Simulation summary

Compound & Space group & System & Theory & Lowest optical phonon at the zone centre (negative if imaginary) [cm⁻¹] \\
\hline
ordered Mg0.75Hg0.25S & Cmmm, #65 & - & PET-OMat-S (machine-learned potential) & 59.96 \\
InGa4Sb5 & R3m & at 4.5 GPa & PET-OMAD-S (machine-learned potential) & 21.12 \\
HBr phase III & - & - & vdW-DF-cx & 44.88 \\
Sc2GeS & R-3m, #166 & - & GGA-PBEsol & 189.5 \\
In4Ag2Ti & P4/mmm, #123 & - & PET-MAD-S 1.6 (machine-learned potential) & 51.34 \\
MoV3O6 & R3, #146 & - & GGA-PBEsol & 205.5 \\
Zn2HgCd2Se5 & R3m, #160 & - & Stillinger-Weber (force field) & 32.40 \\
Ga3Cu2 & P-3m1, #164 & under uniaxial strain of +0.75% in the [0001] direction & GGA-PBEsol & 89.40 \\